Calculated properties

formula & symmetry & case & theory & remark & result \\
\hline
gas-phase reaction Ir(Me-amd)(CO)2 + N2H4 → Ir(Me-amd)(NH2)2(CO)2 & - & Me-amd: N,N'-dimethylacetamidinate & PW6B95-D3(BJ)//ωB97X-D3(BJ) & the same calculation in ωB97M-V missed its lab check on activation energies; spin-contaminated & H(TS) − H(separated reactants) at 298 K on the singlet (S = 0) surface 195.0 kJ/mol \\
ZrCl4 adsorbed on GaN(10-10), with one F on each top Ga and one H on each top N & - & coverage 1.01 per nm², reacted: ZrFCl4 (with F from the surface, on F and Ga) & RPBE-D3//r2SCAN+rVV10 & not checked against measurements; other products may be lower & E_ads for reactive adsorption from the gas phase (negative if exothermic) -1.34 eV \\
rock salt ZnS with Mg on 33.3% of the cation sites & - & stress-free, one quasi-random Zn32Mg16S48 cell & HSE06 on r2SCAN+rVV10 geometries & not checked against measurements & valence-band-edge shift from the wurtzite phase, referenced to the anions 0.32 eV; CBM relative to wurtzite CBM (aligned at the anions) -1.86 eV \\
Al(N(CH3)2)F* decomposition to AlF* and N(CH3)2* on the Al termination of NiAl(100) & - & - & harmonic transition-state theory on r2SCAN+rVV10//rev-vdW-DF2 & the same calculation in rev-vdW-DF2 missed its lab check on barriers & log10 of the forward rate coefficient in s⁻¹ at 200 °C 3.0; log10 of the forward rate coefficient in s⁻¹ at 300 °C 4.8; log10 of the forward rate coefficient in s⁻¹ at 400 °C 6.1; log10 of the site-normalized backward rate constant in s⁻¹ at unit coverages, 300 °C 3.6 \\
m-HfO2(-111) fluorinated to 18.3 F atoms/nm² & - & one impact of a neutral 25 eV Br atom, incident at 0° to the surface normal, trajectory 1.14 Å from F (height 1.0 Å above the top) and 1.30 Å from Hf (depth 0.5 Å below the top), 0 K slab & r2SCAN molecular dynamics & not checked against measurements; one trajectory, not a mean & N_broken, slab bonds still broken between remaining atoms after relaxing 1; number of bonds formed in the slab between the remaining atoms after relaxation 0.00 \\
α-AlF3 & R-3c & interstitial Ag & DD-RSH-CAM & a lower state may be missing; the guest may have taken a host atom's site; a further charge may be stable; this method missed its lab check & lowest stable charge state -1 e \\
anatase titanium dioxide & I4_1/amd & Zn substituting for Ti, net magnetization 1 μB (q = +1), 0 μB (q = 0) & DD-r2SCAN & the same atoms are lower as another defect & E(+/0) - E_VBM 1.10 eV; E_CBM - E(+/0) 2.87 eV \\
short-circuited Pt(111)/Hf0.5Zr0.5O2(111)/Pt(111) capacitor with the film in the ferroelectric Pca2_1 phase & - & 6 cation planes thick, ordered alloy, fcc Pt strained to fit the film, abrupt single-domain model, polarization counted from cubic fluorite, with 1 O added for each outermost cation at its top interface, polarized toward the top interface & LDA on r2SCAN+rVV10 geometries & the same calculation in HSE06 missed its lab check; an electrode reconstructed & n-type Schottky barrier with polarisation pointing away from the interface 2.24 eV; n-type Schottky barrier with polarisation pointing towards the interface 2.89 eV; depth of the valence-band maximum below the electrode Fermi level (P away from the interface) 1.76 eV; Φp (P pointing toward the interface) 1.11 eV \\